Calculated properties

Compound	System	Functional	Remark	Result
a-In$_{2}$O$_{3}$	O atom (neighbours In at 2.12 Å (which has 5 O), In at 2.13 Å (5 O), In at 2.16 Å (4 O); 2.64 Å from the defect) at interstitial H (charge -1; as H on metal; nearest metals In at 1.9 Å, In at 2.0 Å, In at 2.8 Å, In at 3.0 Å and In at 3.3 Å)	HSE06 ΔSCF on r2SCAN geometries	not checked against measurements; a learned potential made the glass; usually not the lowest form at this charge; without the cell's charged background, about 0.2 eV higher per unit of positive charge	core-level O 1s binding-energy shift (relative to its element's mean in the defect-free film) -0.64 eV
hydroxylated monoclinic HfO$_{2}$($\bar{1}$11) surface (2.3 terminal OH/nm², 2.3 bridging OH/nm²)	O atom (in C4H11O3Si; bonded to H and Si) of the adsorbed product of the step O-Si(OEt)3* + H2O → O-Si(OH)(OEt)2* + EtOH (earlier: Si(OEt)4 binds at O-H and loses OEt as EtOH), adsorption density 0.76 nm⁻²	PBEsol ΔSCF on r2SCAN+rVV10 geometries	not checked against measurements; the product may have lower forms	core-level O 1s binding-energy shift (relative to O bonded to 2 H in gaseous H2O) -2.93 eV